Computed values

r2SCAN with semicore states predicts that an O atom (bonded to 1 In, 1 Ga and 1 Zn at 1.89 to 2.10 Å) in low-density amorphous InGaZnO4 (5.53 g/cm³) (defect-free, melt-quenched sample 2) (remark: such values missed their lab check; a learned potential made the glass; the sign means little, as η is near 1) has a quadrupole coupling C_Q of ¹⁷O of 3.76 MHz.
r2SCAN with semicore states predicts that an O atom (bonded to 3 Ga at 1.80 to 1.89 Å) in glassy Ga2O3 (defect-free, melt-quenched sample 2) (remark: such values missed their lab check; a learned potential made the glass) has a quadrupole coupling C_Q of ¹⁷O of 4.29 MHz.
r2SCAN with semicore states gives an O atom (bonded to 1 In, 1 Ga and 2 Zn at 1.85 to 2.20 Å) in amorphous In-Ga-Zn oxide (In:Ga:Zn = 2:1:1) (defect-free, quenched sample 3) (remark: such values missed their lab check; a learned potential made the glass) a quadrupole coupling C_Q of ¹⁷O of 2.91 MHz.
HSE06 on r2SCAN geometries gives an O atom (bonded to 1 Ga and 2 Zn; 2.87 Å from the defect) at interstitial H (charge -1; as H on metal; nearest metals Ga at 1.5 Å, Ga at 2.3 Å, Zn at 2.5 Å, Zn at 3.0 Å and Ga at 3.1 Å) in non-crystalline In–Ga–Zn oxide with [In]:[Ga]:[Zn] = 1:1:4 (remark: such values missed their lab check; a learned potential made the glass; usually not the lowest form at this charge) a quadrupole coupling C_Q of ¹⁷O of 3.76 MHz.
r2SCAN with semicore states gives an O atom (bonded to 1 In and 2 Ga at 1.87 to 2.11 Å) (the lower in coupling of 2 such) in amorphous In-Ga oxide (In:Ga = 1:5) (defect-free, quenched sample 1) (remark: such values missed their lab check; a learned potential made the glass) a quadrupole coupling C_Q of ¹⁷O of 4.27 MHz.
r2SCAN with semicore states predicts that an O atom (bonded to 2 In and 2 Zn at 1.92 to 2.20 Å) in amorphous indium zinc oxide with an atomic In:Zn ratio of 1:5 (defect-free, melt-quenched sample 1) (remark: such values missed their lab check; a learned potential made the glass) has a quadrupole coupling C_Q of ¹⁷O of -2.82 MHz.
LAK on r2SCAN geometries predicts that an O atom (bonded to 2 In and 2 Zn at 1.96 to 2.22 Å) in amorphous In-Ga-Zn oxide (In:Ga:Zn = 3:1:2) (defect-free, quenched sample 4) (remark: such values missed their lab check; a learned potential made the glass) has a quadrupole coupling C_Q of ¹⁷O of -1.25 MHz.
r²SCAN predicts that an O atom (bonded to 1 In, 1 Ga and 2 Zn; 2.84 Å from the defect) at interstitial H (charge -1; as H on metal; nearest metals Zn at 1.7 Å, In at 1.9 Å, Zn at 2.3 Å, Zn at 2.9 Å and Ga at 3.1 Å) in non-crystalline In–Ga–Zn oxide with [In]:[Ga]:[Zn] = 1:1:2 (remark: such values missed their lab check; a learned potential made the glass; usually not the lowest form at this charge; includes a lasting rearrangement of the glass) has a quadrupole coupling C_Q of ¹⁷O of 2.74 MHz and a field-gradient asymmetry η of 0.10.
HSE06 on r2SCAN geometries predicts that an O atom (bonded to 1 In, 1 Ga and 2 Zn; 3.14 Å from the defect) at an O vacancy holding one H (charge -1; as H on metal; the missing O was bonded to 1 In, 2 Ga and 1 Zn; nearest metals Zn at 1.8 Å, In at 2.2 Å, Ga at 2.4 Å, Ga at 3.1 Å and Zn at 3.4 Å) in non-crystalline In–Ga–Zn oxide with [In]:[Ga]:[Zn] = 1:2:1 (remark: such values missed their lab check; a learned potential made the glass; it may ionize in a larger cell; metals trap two of the electrons, and in HSE06 such forms are almost never as stable as charge +1) has a quadrupole coupling C_Q of ¹⁷O of 2.65 MHz.
LAK on r2SCAN geometries gives an O atom (bonded to 2 In and 1 Ga; 2.73 Å from the defect) at an O vacancy holding one H (charge -1; as H on metal; the missing O was bonded to 2 In and 1 Ga; nearest metals In at 1.7 Å, In at 1.8 Å, In at 2.1 Å, In at 3.0 Å and In at 3.6 Å) in non-crystalline In–Ga–Zn oxide with [In]:[Ga]:[Zn] = 4:1:1 (remark: such values missed their lab check; a learned potential made the glass; it may ionize in a larger cell; metals trap two of the electrons, and in HSE06 such forms are almost never as stable as charge +1) a quadrupole coupling C_Q of ¹⁷O of -3.33 MHz.